the reaction CH3NCH(O)O* → CH3NCHO* + O* on Cu(111); rev-vdW-DF2 (remark: this method missed its lab check); activation barrier from the adsorbed reactant 0.16 eV